Calculated properties

compound  symmetry  system  functional  result
orthorhombic ordered FeSe0.5Te0.5 (100) surface  Pmmn  slab thickness = 3.9 Å  MACE-MPA-0 (machine-learned potential)  γ_surf 0.09 J/m^2
orthorhombic O4PtRh (010) surface  Cmmm  slab thickness = 12.8 Å  SevenNet-0 (machine-learned potential)  γ_surf 0.76 J/m^2
tetragonal As2Co2Sr (101) surface  I4/mmm  slab thickness = 11.1 Å  DFT-PBEsol  workfunction 4.30 eV
orthorhombic As2GaIn2Sb (100) surface  Imm2  slab thickness = 4.3 Å  vdW-DF2  valence band maximum below the vacuum level 5.07 eV
rock-salt hafnium nitride  -  neutral H_i center, cell size N_atoms = 32  DFT (r2SCAN)  density of electronic states g(E) within roughly 0.4 eV on either side of the Fermi level 0.270 states/eV per atom
6R-lead iodide  -  sheet, 1-layer  PBE+D3(BJ)  valence band maximum below the vacuum level 6.33 eV
orthorhombic ordered Ga0.2Al0.8Sb (100) surface  Imm2  slab thickness = 6.5 Å  DFT (r2SCAN)  mean nearest-neighbour (NN) spacing 2.662 Å; extent of the slab's atomic coordinates along the surface normal 4.872 Å; closest atom–atom distance 2.642 Å
tetragonal zirconia (ZrO2)  P4_2/nmc  (100) surface plane, slab thickness = 3.6 Å  vdW-DF-cx  valence band maximum below the vacuum level 6.36 eV